Computed values

TiNbCN (R3m, #160), neutral nitrogen vacancy (VN), 28-atom cell, from the pure elements / PBEsol / formation energy: 2.0 eV
K₂TaNbO₆ (P4/mmm, #123), neutral oxygen vacancy (VO) (next to 2 Nb), 40-atom cell, from the pure elements / PBE (remark: doubtful) / formation energy: 4.8 eV
NbWS2Se2 (P-6m2), neutral S-on-Se antisite, 24-atom cell, from the pure elements / PBE+D3(BJ) / formation energy: -0.6 eV
RhIr₃O₈ (Cmmm, #65), neutral rhodium on the iridium site (RhIr) (site 2 of 2), 24-atom cell, from the pure elements / PET-OMat-S (machine-learned potential) / formation energy: -0.2 eV